r2SCAN+rVV10 gives Mg$_6$Se$_5$S in C2/m, No. 12 an elastic shear modulus of 49 GPa and a modulus of elasticity in tension of 120 GPa.